Simulation summary

## BiAuSeS (R3m)
r2SCAN+rVV10 shifted to the HSE06 gap results
calculated absorption edge offset above Eg: 0.82 eV
direct absorption onset at α = 10 μm⁻¹: 2.65 eV
direct optical absorption coefficient α at λ = 589 nm: 0.00 per μm
photovoltaic efficiency limit of a 0.5 μm film from direct optical transitions: 10.4 %

## RbNaMgP₂O₇ (Pna2₁)
DFT-HSE06 results
calculated bandgap: 6.17 eV

## Ba₂Cu(AsO₄)₂ (P1̄)
DFT-HSE06 results
calculated direct band gap: 4.18 eV

## CsBe2(HPO4)(PO4) (P-1)
DFT-r2SCAN results
elastic shear modulus: 42.1 GPa
elastic modulus: 101 GPa
Poisson ratio (ν): 0.20
density ρ: 3.32 g cm⁻³
incompressibility K: 54.0 GPa
universal anisotropic index: 0.37

## ThCr2Si2-type KNi₂Se₂
DFT-r2SCAN results
reflectivity at 450 nm: 40 %
reflectivity at 550 nm: 30 %
reflectivity at 633 nm: 25 %
reflectivity at 650 nm: 25 %

## intermetallic MnCoGa₂ (P4/mmm)
DFT-r2SCAN results
imaginary dielectric function ε2 (interband only) at 3 eV: 18
imaginary dielectric function ε2 (interband only) at 5 eV: 10

## BaMoON2 (C2221)
DFT-r2SCAN results
single-crystal elastic constant C44: 54.1 GPa
single-crystal elastic constant C55: 57.5 GPa
single-crystal elastic constant C66: 54.9 GPa

## intermetallic Ba₄RhAg (C2/c)
r2SCAN+rVV10 results
single-crystal elastic constant C11: 32.1 GPa
single-crystal elastic constant C12: 9.0 GPa
single-crystal elastic constant C13: 18.9 GPa
single-crystal elastic constant C22: 24.8 GPa
single-crystal elastic constant C23: 2.6 GPa
single-crystal elastic constant C33: 26.6 GPa

## intermetallic V₃Mo₂Ru (Cmmm)
DFT-r2SCAN results
single-crystal elastic constant C11: 382 GPa
single-crystal elastic constant C12: 220 GPa
single-crystal elastic constant C13: 149 GPa
single-crystal elastic constant C22: 388 GPa
single-crystal elastic constant C23: 146 GPa
single-crystal elastic constant C33: 458 GPa

## intermetallic Cu₂HfIn (Fm3̄m)
DFT-r2SCAN results
DOS at the Fermi level (SOC included): 0.30 per eV per atom

## intermetallic Ta₄VMo (P4/mmm)
DFT-r2SCAN results
average partial charge on tantalum by Bader partitioning: 0.08 e
average partial charge on vanadium by Bader partitioning: 0.30 e
average partial charge on molybdenum by Bader partitioning: -0.61 e

## molybdenum ruthenium aluminum boride (Mo₂Ru₅AlB₂) (P4/mbm)
DFT-r2SCAN results
bulk elastic modulus: 293 GPa

## Cs2Tl3F5 (C2/m)
DFT-r2SCAN results
fluorine 2p occupation number per atom: 5.7
normalized first moment of the occupied F 2p projected density of states about the VBM: -2.33 eV

## La5Pd2O12 (C2/m)
DFT-HSE06 results
max. abs. magnetic moment per O atom (within atomic spheres): 0.17 Bohr magnetons
max. abs. magnetic moment per Pd atom (within atomic spheres): 0.13 Bohr magnetons

## rubidium indium bromide (Rb₄InBr₅) (I4)
r2SCAN+rVV10 shifted to the HSE06 gap results
refractive index perpendicular to the c axis at 589 nm: 1.80
refractive index at 589 nm for light polarized along c: 1.84

## intermetallic TaNb₄Al (C2/m)
DFT-r2SCAN results
principal EFG component Vzz at the Ta site: 6.41 ×10²¹ V/m²
η of the EFG at Ta: 0.78
magnitude of the Ta quadrupole coupling constant: 491 MHz
highest Ta NQR frequency: 98.4 MHz
principal EFG component Vzz at the Al site: -0.73 ×10²¹ V/m²
η of the EFG at Al: 0.48

## intermetallic Zr₃TaZn₈ (R3m)
DFT-r2SCAN results
elastic shear modulus: 78.4 GPa
elastic modulus: 195 GPa
Poisson ratio (ν): 0.24
density ρ: 8.44 g cm⁻³
incompressibility K: 125 GPa
universal anisotropic index: 0.00

## Na₄SbO₅ (I4)
DFT-r2SCAN results
minimum Sb–O interatomic distance: 1.92 Å
minimum Na–O interatomic distance: 2.28 Å

## cesium lithium scandium arsenide (Cs₂LiScAs₂) (Ibam)
r2SCAN+rVV10 results
electron DOS effective mass: 0.70 m_e
NC (300 K): 1.5e+19 cm⁻³
CB1–CB2 separation: 0.33 eV
hole mass: 0.94 m_e
valence band DOS mass: 1.8 m_e
hole effective density of states (Nv) at 300 K: 6.2e+19 cm⁻³

## Cs₂NiP₂S₆ (P2₁/c)
DFT-HSE06 results
calculated bandgap: 3.04 eV

## intermetallic Ca₃Ir₂Zn₉ (Immm)
DFT-r2SCAN results
average Bader volume of Ca: 13.5 Å3
average Bader volume of Ir: 23.8 Å3
average Bader volume of Zn: 17.8 Å3

## intermetallic Zr₃Cu₂Al₇ (R3̄m)
DFT-r2SCAN results
reflectivity at 450 nm: 55 %
reflectivity at 550 nm: 57 %
reflectivity at 633 nm: 56 %
reflectivity at 650 nm: 56 %

## Th(SO₄)₂·9H₂O (P2₁/m)
r2SCAN+rVV10 results
electron DOS effective mass: 23 m_e
NC (300 K): 2.8e+21 cm⁻³
CB1–CB2 separation: 0.00 eV
hole mass: 21 m_e
valence band DOS mass: 13 m_e
hole effective density of states (Nv) at 300 K: 1.1e+21 cm⁻³

## MnFe₃V₂(PO₄)₆ (P1)
r2SCAN+U results
total magnetic moment per atom: 0.03 μB per atom

## Na4ScNp3N8 (C2/m)
DFT-r2SCAN results
scandium 3d occupation number per atom: 1.3
DOS-weighted average of E − EF over occupied Sc 3d states: -3.03 eV
neptunium 6d occupation number per atom: 1.8
DOS-weighted average of E − EF over occupied Np 6d states: -3.90 eV
neptunium 5f occupation number per atom: 3.7
DOS-weighted average of E − EF over occupied Np 5f states: -2.03 eV

## Sc2Ga2Sn (P4/mbm)
DFT-r2SCAN results
free-carrier plasma frequency: 3.07 eV
r.m.s. Fermi speed: 4.45 ×10⁵ m/s
product of resistivity and mean free path: 25.3 ×10⁻¹⁶ Ω m²
ωp,min: 3.02 eV
plasma frequency along the direction where it is highest: 3.10 eV
figure of merit ρλ along the optimal transport axis: 22.3 ×10⁻¹⁶ Ω m²

## bismuth copper oxide (BiCuO₃) (P2₁/c)
DFT-r2SCAN results
electron effective mass: 1.80 m_e

## 6H-cadmium(II) iodide (P3̄m1)
r2SCAN+rVV10 results
single-crystal elastic constant C11: 45.2 GPa
single-crystal elastic constant C12: 17.4 GPa
single-crystal elastic constant C13: 8.5 GPa
single-crystal elastic constant C33: 22.7 GPa
single-crystal elastic constant C44: 5.8 GPa
single-crystal elastic constant C14: -0.3 GPa

## intermetallic Mg₂Ag (P6̄2m)
DFT-r2SCAN results
average partial charge on magnesium by Bader partitioning: 1.40 e
average partial charge on silver by Bader partitioning: -2.81 e

## copper germanium sulfide (Cmc2₁)
DFT-r2SCAN results
copper 3d occupation number per atom: 9.7
normalized first moment of the occupied Cu 3d projected density of states about the VBM: -2.04 eV
germanium 4s occupation number per atom: 1.3
normalized first moment of the occupied Ge 4s projected density of states about the VBM: -10.86 eV
germanium 4p occupation number per atom: 2.2
sulfur 3p occupation number per atom: 4.7

## calcium gold germanide (Ca₆Au₃Ge₅) (Cm)
DFT-r2SCAN results
heat of formation: -0.78 eV per atom

## strontium platinum germanide (SrPtGe₃) (I4mm)
DFT-r2SCAN results
calculated bandgap: 0.00 eV
measured: band gap = 0 eV (BaNiSn3 type, a metal, no gap)